DFT results

Q: What does DFT-r2SCAN give for rhombohedral Co2NiAl4 (No. 166)?
A: The formation energy is -0.49 eV/atom.

Task: estimate the DFT-PBEsol result for trigonal InAsSSe2 (No. 156) (remark: doubtful: it includes the strain energy of another functional's geometry).
Answer: formation energy -0.32 eV/atom

Q: What does HSE06+D3(BJ) give for triclinic C16H16N2O4 (No. 2) (remark: doubtful: it includes the strain energy of another functional's geometry)?
A: The formation energy is -0.24 eV/atom.

Q: What does DFT-r2SCAN give for CuAg6Sb2 (P-62m)?
A: The formation energy is 0.16 eV/atom.

Q: What does PET-OMAD-S (machine-learned potential) give for cubic Y4Ir7Ge6 (No. 229)?
A: The formation energy is -0.90 eV/atom.

Q: What does BLYP give for rhombohedral ZnSnF6 (No. 148)?
A: The formation energy is -2.45 eV/atom.

Task: estimate the DFT-PBEsol result for triclinic ordered Sr2Sn0.75Ge0.25P2 (No. 1).
Answer: formation energy -0.84 eV/atom

Task: estimate the PET-OMAD-S+D3(BJ) (machine-learned potential) result for tetragonal ordered CuCl0.5I0.25Br0.25 (No. 82).
Answer: formation energy -0.33 eV/atom

Q: What does MACE-MPA-0 (machine-learned potential) give for rhombohedral Bi6O8S (No. 148)?
A: The formation energy is -1.26 eV/atom.

Task: estimate the AM05 result for trigonal TaTi5C4 (No. 156) (remark: doubtful: it includes the strain energy of another functional's geometry).
Answer: formation energy -0.66 eV/atom

Q: What does DFT-PBEsol give for monoclinic In3S4 (No. 12)?
A: The formation energy is -0.56 eV/atom.

Q: What does WC give for tetragonal Ag2LiSbTe4 (No. 121) (remark: doubtful: it includes the strain energy of another functional's geometry)?
A: The formation energy is -0.12 eV/atom.

Q: What does r2SCAN+rVV10 give for monoclinic MoTiSe3Te (No. 8)?
A: The formation energy is -0.76 eV/atom.

Q: What does DFT-HSE06 give for tetragonal Cs2N3Br (No. 127) (remark: doubtful: it includes the strain energy of another functional's geometry)?
A: The formation energy is -0.72 eV/atom.

Task: estimate the DFT-HSE06 result for P3Se4 (R-3m) (remark: doubtful: it includes the strain energy of another functional's geometry).
Answer: formation energy 0.28 eV/atom

Task: estimate the SCAN result for Zr2BiN (P63/mmc) (remark: doubtful: it includes the strain energy of another functional's geometry).
Answer: formation energy -1.13 eV/atom